First-principles data

## MoBr$_{4}$(a) → MoBr$_{3}$(a) + Br(a) on the Mo(110) surface with a preadsorbed nitrogen density of 8.0 atoms/nm², 1.12 nm² cell
r²SCAN+rVV10//rev-vdW-DF2 results
remark: this method puts whole depositions too far uphill; the layer rearranges into a higher form than its reference, and a lower one may exist; an adsorbed state may be short-lived; it may split as it lands
reaction energy relative to isolated adsorbed species, without coadsorbate interactions: -0.25 eV

## amorphous SiO2 of ordinary density, built by bond switching, reaction Si-O + NH3 → Si-NH2 + H-O of one molecule with one Si-O bond, at one 1.62 Å bond picked as typical, with the attacked Si bonded to 4 O, and the leaving O to 2 Si at an angle of 157° to the bond
PBE0-D3(BJ) on r²SCAN+rVV10 geometries results
remark: the same calculation in r2SCAN+rVV10 missed its lab check on reaction energies; the glass is a bond-switching model
E(product) − E(empty glass) − E(free molecule): 1.31 eV

## W(110) (clean surface), reaction [C5H7O2]* + MoO2Cl2 → Cl* + [C5H7O2]MoO2Cl* at a full inhibitor layer of acetylacetone (enol) (bound by Hacac → C5H7O2* + ½ H2; 2.7 per nm²), 1.48 nm² cell
r²SCAN+rVV10 results
remark: not checked against measurements
reaction energy with the products still adsorbed, referenced to the separated reactants: -0.21 eV

## Cu(111) (clean surface), reaction AlEt3 → C6H14Al* + H* (by C-H scission; AlEt3 = triethylaluminium), 0.88 nm² cell
RPBE//r²SCAN+rVV10 results
remark: not checked against measurements
reaction energy to the adsorbed products relative to the separated reactants (annealed surface): 1.19 eV

## adsorbate-free Cu$_{2}$O(111), ligand transfer O* + SO2Cl2 → O-SO2Cl* + Cl*, which hands Cl to a top Cu atom (originally bonded to 1 O), 1.24 nm² cell
r²SCAN+rVV10 results
remark: not checked against measurements
product energy with respect to the separated reactants: -2.98 eV

## clean (10-10)-oriented β-Si$_{3}$N$_{4}$ surface, etch step Br2(g) → Br (on 1 N) + Br (on 1 Si), with the surface's N-Si parted (Br2 breaking its Br-Br bond), 1.32 nm² cell
r²SCAN+rVV10 results
remark: not checked against measurements
energy of reaction (infinitely separated reactants to product): -3.47 eV

## RuO(C$_{2}$H$_{5}$)F$_{3}$(ads) → RuO(C$_{2}$H$_{4}$)F$_{3}$(ads) + H(ads) on the Ru(0001) surface
RPBE//rev-vdW-DF2 results
remark: this method puts whole depositions too far uphill
reaction energy relative to isolated adsorbed species, without coadsorbate interactions: 0.09 eV

## C$_{2}$H$_{5}$(ads) → C$_{2}$H$_{4}$(ads) + H(ads) on the Ir(111) surface
rev-vdW-DF2 results
remark: not checked against measurements
reaction energy relative to isolated adsorbed species, without coadsorbate interactions: -0.31 eV

## Ta(CH$_{3}$)$_{2}$Cl$_{2}$* dissociation to Ta(CH$_{3}$)Cl$_{2}$* + CH$_{3}$* on TaSi$_{2}$(10-12)-Si
r²SCAN+rVV10//rev-vdW-DF2 results
remark: this method puts whole depositions too far uphill; the surface itself rearranges
reaction energy relative to isolated adsorbed species, without coadsorbate interactions: -1.44 eV

## clean Si(001)-2x1, reaction SiHCl3(g) → SiCl3* + H* (dissociative adsorption) at neighbouring atoms of two dimers in one row (bare Si and bare Si), 2.36 nm² cell
HSE06-D3(BJ)//r²SCAN+rVV10 results
remark: not checked against measurements; the path was followed in a higher electronic state
E$_{rxn}$ (product vs. separated reactants): -2.51 eV

## Si$_{3}$H$_{8}$* → SiH$_{3}$SiH$_{2}$* + SiH$_{3}$* on Si-terminated C54-TiSi$_{2}$(111)
optB88-vdW//rev-vdW-DF2 results
remark: not checked against measurements
reaction energy relative to isolated adsorbed species, without coadsorbate interactions: -0.32 eV

## conversion of surface-bound BH$_{3}$ to surface-bound BH$_{2}$ and one H adatom on Rh(111) with acac preadsorbed at an areal density of 1.3 nm⁻², 1.57 nm² cell, acac: acetylacetonate
optB88-vdW//rev-vdW-DF2 results
remark: not checked against measurements; a bond is so stretched that an adsorbate may be little more than its pieces
reaction energy relative to isolated adsorbed species, without coadsorbate interactions: -0.13 eV

## hydroxylated monoclinic ZrO2(-111), with 2.3 terminal OH, 2.3 bridging OH and 2.3 H2O per nm², etch step *Zr + *OH + HCl(g) → *Zr-Cl + H2O(g) (HCl turning OH into H2O), 1.33 nm² cell
rev-vdW-DF2//r²SCAN+rVV10 results
remark: not checked against measurements
ΣE(isolated products) − ΣE(isolated reactants): -0.37 eV
reaction energy from separated reactants to separated products at the most favorable site found: -0.44 eV
energy of the adsorbed products relative to the separated reactants: -1.42 eV
desorption energy E$_{des}$ of the volatile product: 1.05 eV

## reaction Ti(NH$_{3}$)* → Ti* + NH$_{3}$* on N/Ti-terminated TiN(100)
RPBE//rev-vdW-DF2 results
remark: this method puts whole depositions too far uphill
reaction energy relative to isolated adsorbed species, without coadsorbate interactions: 0.42 eV

## SiIN(CH$_{3}$)$_{2}$* dissociation to N(CH$_{3}$)$_{2}$* and SiI* on the silicon-terminated hexagonal MoSi$_{2}$(10-11) surface
rev-vdW-DF2 results
remark: not checked against measurements
reaction energy relative to isolated adsorbed species, without coadsorbate interactions: -0.06 eV

## the reaction Al(N(CH3)2)2* → Al(N(CH3)2)* + N(CH3)2* on Al/Co-terminated CoAl(110)
r²SCAN+rVV10//rev-vdW-DF2 results
remark: this method puts whole depositions too far uphill; the slab's lower magnetic state isn't used
reaction energy relative to isolated adsorbed species, without coadsorbate interactions: -0.19 eV